Calculated properties

[HSE06+D3(BJ)] TiBr2 [C2/m], neutral Br vacancy (site 2 of 2), 36-atom cell: calculated E_gap (HOMO-LUMO) = 0.920 eV, net magnetic moment of the simulation cell (spin only) = 1 Bohr magnetons, largest atomic spin magnetic moment = 1.449 Bohr magnetons
[DFT (PBEsol)] L12 Pd₃Sn, Mn-on-Pd substitution, substitution level 1/24 (remark: doubtful: the moment doesn't fit the electron count, so bands are partly filled on this k-mesh): calculated E_gap (HOMO-LUMO) = 0.000 eV